crystal; system; theory; remark; lower limit of log10 of the uptake rate on Ru(0001) over that on TiO2 (250 °C); lower limit of log10 of the uptake rate on Ru(0001) over that on TiO2 (350 °C); upper limit of log10 of the uptake rate on Ru(0001) over that on TiO2 (250 °C); upper limit of log10 of the uptake rate on Ru(0001) over that on TiO2 (350 °C)
clean Ru(0001) compared with amorphous TiO2 with an OH density of 4.1 nm⁻²; initial uptake of (ethylcyclopentadienyl)(pyrrolyl)ruthenium with no inhibitor, precursor at 10 Pa; transition-state theory on rev-vdW-DF2//r²SCAN+rVV10 (no better than guessing on published processes); "this method missed its lab check on sticking probabilities; first steps on ideal surfaces, not a film's selectivity; one patch of a glass that a learned potential made; the limits are for a further step that takes 1 s or no time; this approach missed its lab check on selectivity; uptake on Ru(0001) may be too high"; 0.0; 0.0; 1.2; 1.8